Compound	Functional	Result
a Σ7(123) grain boundary in Cu with S in hole 1, in a 2-fold cell	PET-MAD (a learned potential)	mean segregation energy ΔE_seg per point defect -0.62 eV; grain boundary energy 0.72 J m⁻²; excess free volume 0.567 Å
Σ13(510) CSL boundary in Co whose spacious atomic site and crowded atomic site are both vacant	PET-MAD (a learned potential)	mean segregation energy ΔE_seg per point defect -1.03 eV; grain boundary energy 2.25 J m⁻²; excess free volume 0.417 Å
a Σ5(310) grain boundary in Mo with B in hole 1	PET-MAD (a learned potential)	mean segregation energy ΔE_seg per point defect -3.29 eV; grain boundary energy -1.71 J m⁻²; excess free volume 0.437 Å
Ru grain boundary on (10-13) with its tightly packed Ru atom replaced by S	PET-MAD (a learned potential)	mean segregation energy ΔE_seg per point defect -0.23 eV; grain boundary energy 0.457 J m⁻²; excess free volume 0.655 Å
Σ11(113) grain boundary in Cu with a vacancy at the tight site in a 2-fold supercell	r²SCAN (VASP, on a learned potential's structure, cutoff ev: 450, mesh ang: 56)	mean segregation energy ΔE_seg per point defect -0.0147 eV; grain boundary energy 1.23 J m⁻²
a Σ5(210) grain boundary in Ir with H in hole 1 and H in hole 2, in a 2-fold cell	r²SCAN (VASP, on a learned potential's structure, coarse mesh)	mean segregation energy ΔE_seg per point defect -0.793 eV
Σ7(123) grain boundary in Ir with substitutional Cl at the tight site	PET-MAD (a learned potential)	mean segregation energy ΔE_seg per point defect -1.51 eV; excess free volume 0.937 Å
molybdenum Σ19(116) boundary with C incorporated interstitially at position no. 1	DFT (r2SCAN)	mean segregation energy ΔE_seg per point defect -2.41 eV; grain boundary energy 0.885 J m⁻²; excess free volume 0.354 Å; specific resistance 0.8727 fΩ m²
vacancy-containing Σ3(112) Mo grain boundary (large-volume atomic site vacant, 2-fold supercell)	PET-MAD (a learned potential)	mean segregation energy ΔE_seg per point defect -0.187 eV; excess free volume 0.447 Å
(10-14) grain boundary of ruthenium whose interstitial holes 1 and 2 are both filled by C	PET-MAD (a learned potential)	mean segregation energy ΔE_seg per point defect -1.15 eV; grain boundary energy 0.218 J m⁻²; excess free volume 0.488 Å
Σ9(114) grain boundary in Cu with O at interstitial site 1 and substitutional O at the loose site	PET-MAD (a learned potential)	mean segregation energy ΔE_seg per point defect -0.5 eV; grain boundary energy 0.0938 J m⁻²; excess free volume 0.788 Å
Σ3(111) GB in Rh with one vacancy at the large-volume site and one at the small-volume site, in a 4× supercell	PET-MAD (a learned potential)	mean segregation energy ΔE_seg per point defect -0.136 eV; excess free volume 0.800 Å
Σ = 11 (113) boundary in cobalt containing one B interstitial at position 1 and one H interstitial at position 2	PET-OMATPES (a learned potential)	mean segregation energy ΔE_seg per point defect -0.992 eV; grain boundary energy -2.53 J m⁻²; excess free volume 0.403 Å
Σ9(221) grain boundary in Mo with its roomy atom taken out and S for its tight atom	PET-MAD (a learned potential)	mean segregation energy ΔE_seg per point defect -2.50 eV; excess free volume 0.542 Å
Ir Σ11(113) grain boundary with H at interstitial sites 1 and 2, F substituted at the loose site and B substituted at the tight site (2-fold supercell)	PET-MAD (a learned potential)	mean segregation energy ΔE_seg per point defect -0.596 eV; grain boundary energy -1.10 J m⁻²; excess free volume 1.40 Å
a Σ3(112) grain boundary in W with S in hole 1 and S for its roomy atom, in a 2-fold cell	PET-MAD (a learned potential)	mean segregation energy ΔE_seg per point defect -1.31 eV; excess free volume 1.33 Å
Ir Σ3(111) GB with interstitial N at site 1	PET-MAD (a learned potential)	mean segregation energy ΔE_seg per point defect -0.87 eV; excess free volume 1.09 Å
Σ9(221) boundary in copper with one carbon atom in each of interstices 2 and 3	PET-MAD (a learned potential)	mean segregation energy ΔE_seg per point defect -0.283 eV; grain boundary energy 0.402 J m⁻²; excess free volume 0.553 Å
a Σ3(112) grain boundary in W with B in hole 1 and Si for its tight atom, in a 2-fold cell	DFT (r2SCAN)	mean segregation energy ΔE_seg per point defect -0.856 eV; grain boundary energy -0.274 J m⁻²; excess free volume 0.910 Å; specific resistance 1.741 fΩ m²
a Σ11(113) grain boundary in Rh with B in hole 1	PET-MAD (a learned potential)	mean segregation energy ΔE_seg per point defect -0.725 eV; grain boundary energy -0.54 J m⁻²; excess free volume 0.474 Å
Σ = 11 (113) boundary in rhodium containing one C interstitial at position 1 and one H interstitial at position 2	PET-MAD (a learned potential)	mean segregation energy ΔE_seg per point defect -0.0506 eV; grain boundary energy 0.293 J m⁻²; excess free volume 0.724 Å
Σ9(221) grain boundary in Co with S at interstitial site 1	PET-OMATPES (a learned potential)	mean segregation energy ΔE_seg per point defect -0.911 eV; grain boundary energy 0.548 J m⁻²; excess free volume 0.653 Å
Σ17(530) GB of Mo with O inserted in cavity 1	PET-MAD (a learned potential)	mean segregation energy ΔE_seg per point defect -2.23 eV; grain boundary energy 0.548 J m⁻²; excess free volume 0.345 Å
a Σ19(331) grain boundary in Cu with C in hole 1 and S for its tight atom, in a 2-fold cell	DFT (r2SCAN)	mean segregation energy ΔE_seg per point defect -0.611 eV; excess free volume 0.911 Å; specific resistance 1.030 fΩ m²